Simulation summary

LDA on r2SCAN+rVV10 geometries gives an isolated slab with 8 metal-atom layers built from bulk P21/c ZrO₂ in the (011) orientation (38 Å² surface cell, 3 NH₃ added to each of the top and bottom faces) (remark: not checked against measurements) a surface energy (mean of both faces, relative to the crystal and free NH3 at 0 K) of -0.01 J/m2, an energy relative to the bulk monoclinic (P21/c) phase and free NH3 at 0 K of -2.2 meV per cation and an energy change from the bare film (per NH3 taken up, negative if favorable) of -1.339 eV.
LC-ωPBE-D3(BJ)/SMD//B3LYP-D4 gives the reaction in which H₂O₂ in water oxidizes the indium–nitrogen bond of the InN model cluster In(OH)₂(H₂O)-NH₂ (3 extra explicit H2O, [etchant] = 1 M, multistep oxidation pathway) (remark: this method missed its lab check; includes the metal's uptake of water; the metal may hold too few waters) a Gibbs energy of the reactant complex relative to the separated reactants (25 °C) of -3.8 kJ/mol, a Gibbs energy of the first transition state relative to the separated reactants (In-O forms, 25 °C) of 34.1 kJ/mol, a Gibbs energy of the intermediate relative to the separated reactants (with the bond whole and a new group other than water on the metal, 25 °C) of 0.1 kJ/mol, a Gibbs energy of the second transition state relative to the separated reactants (In-O forms, N-O forms, In-N breaks and O-O breaks, 25 °C) of 165.8 kJ/mol and a Gibbs energy of the product complex relative to the separated reactants (25 °C) of -82.7 kJ/mol.
optB88-vdW//rev-vdW-DF2 predicts that CH₂CC(ads) → CHCC(ads) + H(ads) on Si-terminated tetragonal MoSi₂(112) (remark: not checked against measurements) has a reaction energy (each species adsorbed separately) of -0.43 eV.
ωB97M-V//ωB97X-D3(BJ) gives the gas-phase dissociation IrCp(SMe2)⁺ → Ir(SMe2) + Cp⁺ (remark: not checked against measurements) a dissociation energy at 0 K of 5.96 eV.
LDA predicts that magnesium-doped ZrO₂ in the polar Pca2_1 phase, Mg on 3.12% of cation sites with compensating V_O on 1.56% of O sites (Zr₃₁MgO₆₃ SQS (one configuration), (111) film, in-plane strain +3% biaxial, single domain, long axis labelled 1, polarization axis labelled 3 with its sense taken from the fluorite parent) (remark: not checked against measurements; the polar phase is strongly distorted) has an elastic constant C11 of 295 GPa, an elastic constant C22 of 381 GPa, an elastic constant C33 of 397 GPa, an elastic constant C23 of 121 GPa, an elastic constant C13 of 97 GPa and an elastic constant C12 of 109 GPa.
CCSD(T)//ωB97X-D3(BJ) predicts that the gas-phase dissociative ionization e⁻ + BMe2(NCO) → BMe(NCO)⁺ + CH3 + 2 e⁻ (remark: not checked against measurements) has a thermochemical threshold energy at 0 K of 10.63 eV.
rev-vdW-DF2 predicts that Ti(CH2)(CH3)Cp2 adsorbed on Si-terminated C49-TiSi2(021) (axes a < c < b) (remark: this method missed its lab check) has a formation energy (against Ti(s), CH4(g) and H2(g)) of 10.15 eV.
r²SCAN gives an O atom (bonded to 1 Ga and 2 Zn; 3.34 Å from the defect) at an O vacancy holding two H (charge +2; as one H on metal and a hydroxyl; the missing O was bonded to 2 In and 2 Zn; nearest metals In at 2.0 Å, Zn at 2.5 Å, In at 2.8 Å, Zn at 3.1 Å and Zn at 3.5 Å) in a-InGaZnO (In:Ga:Zn = 1:1:2) (remark: such values missed their lab check; a learned potential made the glass) a quadrupole coupling C_Q of ¹⁷O of 5.03 MHz and a field-gradient asymmetry η of 0.57.